Simulation summary

- AlRuO4 [P21/c]: r2SCAN meta-GGA rms displacement of O along the a axis at 298 K 0.065 Å, rms displacement of O along the b axis at 298 K 0.067 Å, u_rms of O along c at 298 K 0.065 Å
- F6NiSc [R-3]: r²SCAN+U maximum phonon frequency 657 cm-1, highest Γ-point LO phonon wavenumber 657 cm-1, average phonon wavenumber 291 cm-1, Debye temperature θD from the average phonon frequency 559 K, largest frequency gap in the phonon band structure 54 cm-1, ZPE 54.2 meV atom⁻¹
- MgNi4O8 [R-3m]: r²SCAN+U and HSE06 strongest infrared line wavenumber 549 cm-1, band strength A of the most intense IR absorption 2793 km/mol, total intensity of the IR-active modes 7260 km/mol, maximum polar LO phonon wavenumber 683 cm-1
- GeSiAsP [P3m1]: r²SCAN+rVV10 specific heat at constant volume at 298 K 0.420 J/g·K
- Na3Co2SbO6 [C2/m]: r²SCAN+U and HSE06 strongest infrared line wavenumber 379 cm-1, band strength A of the most intense IR absorption 1254 km/mol, total intensity of the IR-active modes 5353 km/mol, maximum polar LO phonon wavenumber 640 cm-1
- Bi12GeO20 [I23]: r2SCAN meta-GGA (remark: signs depend on the cell's orientation) lattice-mediated part of the Pockels coefficient r41 -2.59 pm/V
- Nb2B3 [Cmcm], at 300 K: r2SCAN meta-GGA cubic anharmonic force as a percentage of the harmonic force at classical thermal displacements 12, four-phonon scattering as a percentage of all scattering of heat-carrying phonons 3, tunnelling contribution as a percentage of thermal conductivity 0.00
- Ba4O6Pd [R-3c]: r2SCAN meta-GGA dNN(Pd–O) 2.08 Å, dNN(Ba–O) 2.61 Å